B11 ZrAg (P4/nmm), r2SCAN structure by LAK => Sharvin conductance per unit area through the (001) plane 0.458 ×10¹⁵ S/m², Sharvin conductance per unit area through the (100) plane 0.590 ×10¹⁵ S/m², Sharvin conductance per unit area through the (110) plane 0.565 ×10¹⁵ S/m², Sharvin conductance per unit area through the (101) plane 0.573 ×10¹⁵ S/m², Sharvin conductance per unit area through the (111) plane 0.565 ×10¹⁵ S/m²
Mo(110) with one in four surface atoms substituted by Zn by RPBE (remark: the added element's arrangement is assumed) => E$_{vac}$ − E$_{F}$ 4.29 eV